HSE gives a vanadium dopant on a Zn site in monoclinic ordered Cd0.5Zn0.5Se (Cm) (2a (0.49, 0, 0.48)) a transition level above valence band (+1/0) of 1.16 eV and a transition level below conduction band (+1/0) of 0.69 eV.

r²SCAN+U+rVV10 predicts that the (001) facet of triclinic TiRbBr3 (P-1) (RbBr-terminated, with 2 Br beneath) has a moment within spheres of topmost atoms (Ti) of 1.57 μB.

r²SCAN gives the (Te_Si + As_Si) complex in diamond cubic silicon a transition level above valence band (+2/+1) of -0.11 eV.

r²SCAN predicts that the (110) facet of tetragonal CuAg2SbS4 (I-42m) (terminated by half a plane of Ag2S2, with CuSbS2 beneath) has a tensile surface stress averaged over directions of 0.3 N/m.